Computed values

Σ77 (645)[11-2] symmetric tilt grain boundary in CsCl-type NiAl by DFT (r2SCAN) (remark: a lower structure may exist; may depend on the cell's size) => radius of the largest interstitial hole, to the nearest nucleus 2.07 Å
Σ11 (441)/(-2-25)[1-10] asymmetric tilt grain boundary in diamond-cubic Si by DFT (r2SCAN) => radius of the largest interstitial hole, to the nearest nucleus 2.67 Å
Σ17(223)[1-10] symmetric tilt grain boundary of fcc copper by DFT (r2SCAN) (remark: may depend on the cell's size) => radius of the largest interstitial hole, to the nearest nucleus 1.92 Å
the (311) twin boundary in β-Sn by DFT (r2SCAN) (remark: r2SCAN puts another bulk phase lower; may depend on the cell's size; the boundary is a wide layer) => radius of the largest interstitial hole, to the nearest nucleus 2.61 Å
asymmetric 37° (-4 -3 5)/(-1 0 1) boundary in a θ-CuAl₂ bicrystal by DFT (r2SCAN) (remark: a lower structure may exist) => radius of the largest interstitial hole, to the nearest nucleus 2.18 Å
Σ33(225)[1-10] symmetric tilt GB in bcc Mo by DFT (r2SCAN) => radius of the largest interstitial hole, to the nearest nucleus 2.15 Å
W-rich antiphase boundary on (0 0 1) with displacement vector 1/3[0 0 -1] in C11b WSi2 by DFT (r2SCAN) => radius of the largest interstitial hole, to the nearest nucleus 1.82 Å
Σ67 (776)[1-10] symmetric tilt grain boundary in bcc Ta by DFT (r2SCAN) (remark: may depend on the cell's size) => radius of the largest interstitial hole, to the nearest nucleus 2.21 Å